TiSi₂(s) formation via TiI₄(g) + 6 SiH₂I₂(g) → TiSi₂(s) + 4 SiI₄(g) + 6 H₂(g)
functional: optB88-vdW//rev-vdW-DF2
remark: this method missed its lab check, putting depositions too far uphill
E_elec(products) − E_elec(reactants): 0.30 eV
free energy change of the reaction at 200 °C, 1 bar of each gas: -0.70 eV
free energy change of the reaction at 300 °C, 1 bar of each gas: -0.87 eV
free energy change of the reaction at 400 °C, 1 bar of each gas: -1.05 eV

reaction RhCl(PF3)2(g) + O2(g) → Rh(s) + 2 POF3(g) + 1/2 Cl2(g)
functional: RPBE//rev-vdW-DF2
remark: this method missed its lab check, putting depositions too far uphill
E_elec(products) − E_elec(reactants): -4.15 eV
free energy change of the reaction at 200 °C, 1 bar of each gas: -4.24 eV
free energy change of the reaction at 300 °C, 1 bar of each gas: -4.26 eV
free energy change of the reaction at 400 °C, 1 bar of each gas: -4.27 eV